First-principles data

OsTiP (P-62m, #189), after r2SCAN structural relaxation by LAK + Boltzmann transport with a constant mean free path (remark: not checked against measurements) → transverse ordinary magnetoresistance Δρ/ρ0 (three-axis mean, B × mean free path = 100 T·nm) 2.3 %, transverse ordinary magnetoresistance Δρ/ρ0 (three-axis mean, B × mean free path = 1000 T·nm) 57 %, longitudinal orbital magnetoresistance Δρ/ρ at Bℓ = 100 T nm, averaged over three axes 1.1 %, longitudinal orbital magnetoresistance Δρ/ρ at Bℓ = 1000 T nm, averaged over three axes 25 %
La3Ge3Cl2 (C2/m), r2SCAN structure, axes b < c < a by r2SCAN + Boltzmann transport with a constant mean free path (remark: not checked against measurements; without dispersion, so weakly bound layers or chains may lie too far apart) → transverse ordinary magnetoresistance Δρ/ρ0 (three-axis mean, B × mean free path = 100 T·nm) 2.6 %, transverse ordinary magnetoresistance Δρ/ρ0 (three-axis mean, B × mean free path = 1000 T·nm) 57 %, longitudinal orbital magnetoresistance Δρ/ρ at Bℓ = 100 T nm, averaged over three axes 1.4 %, longitudinal orbital magnetoresistance Δρ/ρ at Bℓ = 1000 T nm, averaged over three axes 20 %